{"compound": "N-niobium pentoxide", "space_group": "C2/m", "method": "r2SCAN meta-GGA", "theoretical density [g/cm³]": 4.46, "energy above the convex hull of competing phases [meV/atom]": -71, "cohesive energy (E_coh) [eV per atom]": 6.75, "measured": "Nb2O5 (phase not stated): density 4.47 g/cm³ (given as specific gravity), cohesive energy 6.85 eV per atom (atomization enthalpy at 298 K, from measured heats, thermochemical cycle)"}
{"compound": "Na2Co5O10", "space_group": "P21/m", "method": "r2SCAN+U+rVV10", "magnetic moment per atom [μ_B/atom]": 0.0}
{"compound": "Sc12Co6Sb", "space_group": "Im-3", "method": "r2SCAN meta-GGA", "compression modulus [GPa]": 78}
{"compound": "BiScO4", "space_group": "I41md", "method": "r2SCAN+rVV10", "theoretical density [g/cm³]": 6.85, "energy above the convex hull of competing phases [meV/atom]": 40, "cohesive energy (E_coh) [eV per atom]": 5.21}
{"compound": "Cu3Sb (tricopper antimonide)", "space_group": "Cmcm", "method": "r2SCAN meta-GGA", "V/N [Å3/atom]": 17}
{"compound": "Rb2CuFeF6", "space_group": "Fm-3m", "method": "r2SCAN+U", "computed smallest valence-to-conduction band separation at the same k-point [eV]": 0.58}
{"compound": "In2GaAlP4", "space_group": "P2221", "method": "r2SCAN+rVV10", "V/N [Å3/atom]": 23}
{"compound": "Na13Ta3W2Se20", "space_group": "Cc", "system": "element: Na, temperature: 600, vacancies: 2", "method": "PET-MAD corrected by r2SCAN+rVV10, by classical dynamics", "log10 of the Na tracer diffusion coefficient (or its upper bound) at 600 K with 2% Na vacancies, from MD with a DFT-corrected potential [cm²/s]": -4.91, "log Na-ion conductivity (or upper bound) at 600 K with 2% Na vacancies [log₁₀ of S/cm]": -0.07, "Na diffusion activation energy Ea (2% of Na sites vacant, MD with a DFT-corrected MLIP) [eV]": 0.11}
{"compound": "Mg4VS5", "space_group": "I4/m", "system": "neutral vacant vanadium site (Va_{V}), V-rich regime", "method": "r2SCAN+rVV10", "E_form [eV]": 2.0}
{"compound": "CaSnSe2", "space_group": "P4/mmm", "method": "r2SCAN+rVV10", "compression modulus [GPa]": 55}
{"compound": "OsIrSiP3", "space_group": "Pm", "method": "r2SCAN meta-GGA", "rigidity modulus [GPa]": 153, "modulus of elasticity in tension [GPa]": 369}
{"compound": "TlCuS", "space_group": "Pnma", "method": "r2SCAN+rVV10", "V/N [Å3/atom]": 21}
{"compound": "Ta2Bi", "space_group": "P4/nmm", "method": "r2SCAN meta-GGA", "rigidity modulus [GPa]": 27, "modulus of elasticity in tension [GPa]": 70}
{"compound": "Cu2Te", "space_group": "P-3m1", "system": "(0001) surface", "method": "DFT-LDA", "specific surface energy [J m⁻²]": 0.1}
{"compound": "Lu2In4O9", "space_group": "P63cm", "system": "ion: Cu, by: interstitial, directions: 1", "method": "a learned potential (on structures that it relaxed and DFT didn't)", "MLFF-predicted migration energy Em of Cu_i along the easiest route [eV]": 1.02}
{"compound": "YCuI4", "space_group": "C2/m", "method": "r2SCAN+D4", "E_form [eV per atom]": -1.1}
{"compound": "Ni3GaSi5", "space_group": "P3m1", "method": "r2SCAN meta-GGA", "magnetic moment per atom [μ_B/atom]": 0.0}
{"compound": "Cs16Cd8OTe15", "space_group": "Pmn21", "method": "r2SCAN+rVV10", "theoretical density [g/cm³]": 4.76, "energy above the convex hull of competing phases [meV/atom]": 22, "cohesive energy (E_coh) [eV per atom]": 2.68}
{"compound": "Ta3Co4Be7Si", "space_group": "Fm-3m", "method": "r2SCAN meta-GGA", "V/N [Å3/atom]": 11}
{"compound": "Pr4Cu2Te3", "space_group": "C2/m", "system": "(10-1)-oriented surface", "method": "r2SCAN meta-GGA", "specific surface energy [J m⁻²]": 0.6}
{"compound": "InP3 (indium triphosphide)", "space_group": "R-3m", "method": "r2SCAN+rVV10", "magnetic moment per atom [μ_B/atom]": 0.0}
{"compound": "BaPdSi", "space_group": "P213", "method": "r2SCAN meta-GGA", "compression modulus [GPa]": 68}
{"compound": "Ra4TiO6", "space_group": "R-3c", "method": "r2SCAN meta-GGA", "magnetic moment per atom [μ_B/atom]": 0.0}
{"compound": "Ti17Ru31Ge16", "space_group": "I-43m", "method": "r2SCAN meta-GGA", "V/N [Å3/atom]": 14}